formula; symmetry; case; functional; remark; result
Al₃DyCl₁₂; P3₁12; H in an interstitial position (Hᵢ), in the growth that favours it most; r2SCAN+rVV10 with HSE06 band edges; -; formation energy with Fermi level in mid gap 2.15 eV
TiNaCsO₃; Cmcm; interstitial O (Oᵢ); r2SCAN with HSE06 band edges; -; "transition level above valence band (+1/0) 1.01 eV; transition level below conduction band (+1/0) 4.15 eV; transition level above valence band (0/-1) 2.89 eV; transition level below conduction band (0/-1) 2.27 eV; transition level above valence band (-1/-2) 3.38 eV; transition level below conduction band (-1/-2) 1.78 eV"
α-La₂S₃; -; interstitial La (Laᵢ); DFT-HSE06; further charges may be stable; "transition level above valence band (+3/+2) 1.56 eV; transition level below conduction band (+3/+2) 0.17 eV; transition level above valence band (+2/+1) 1.65 eV; transition level below conduction band (+2/+1) 0.08 eV; transition level above valence band (+1/0) 1.71 eV; transition level below conduction band (+1/0) 0.02 eV"
stannite SnHgCu₂Te₄; -; Co-on-Sn substitution (Co_{Sn}), in the growth that favours it most; r2SCAN+rVV10 with HSE06 band edges; -; "formation energy with Fermi level at valence band top (charge -1) 1.22 eV; formation energy with Fermi level at valence band top (charge -2) 1.57 eV"
Ga2SnTe; I-42d; (101) surface, ending in half a plane of Ga over Te; r2SCAN+rVV10; -; surface energy 0.67 J/m2
BiMgBaF; P4/nmm; Bi vacancy (V_{Bi}); DFT-HSE06; -; "transition level above valence band (+2/+1) 0.06 eV; transition level below conduction band (+2/+1) 1.44 eV; transition level above valence band (+1/0) 1.18 eV; transition level below conduction band (+1/0) 0.32 eV"
Mg8Ga; I4/mmm; (110) surface, ending in 3 Mg over Mg2Ga; DFT-r2SCAN; -; work function 3.79 eV
Al2MoO6; P42/mnm; F on O's site, site 4f at 0.3 0.3 0; r2SCAN with HSE06 band edges; "further charges may be stable; Its formation energy is below zero at every Fermi level, so either the crystal takes up this defect in bulk, or a competing phase that would limit it isn't listed"; "unpaired electrons (charge +1) 0.00; unpaired electrons (charge 0) 1"
W; Im-3m; Zn migration by the vacancy mechanism, bcc, on W's site, paired with a vacancy of W; DFT-r2SCAN; -; "migration barrier (in all three dimensions) 2.07 eV; top of the highest hop in which the guest moves 0.38 eV; activation energy of diffusion 5.45 eV; vacancy formation energy 3.67 eV; solute-vacancy binding energy (positive if they attract) 0.30 eV"
BaRh2Si2; P21/c; neutral Rh vacancy, site 4e at 0.14 0.67 0.67, Rh-rich; DFT-r2SCAN; -; "unrelaxed formation energy 2.91 eV; change of net moment 0.0 μB"
Ca₃SbBO₃; P6₃/mmc; O vacancy (V_{O}); r2SCAN with HSE06 band edges; -; "unpaired electrons (charge +2) 0.00; unpaired electrons (charge +1) 1; unpaired electrons (charge 0) 0.00"
Ni₃SnP₄O₁₆ (010) surface; Pm; outermost layer O, subsurface O and NiSnP₂O₄, from the bulk band edges; DFT-r2SCAN; -; ionization energy 7.37 eV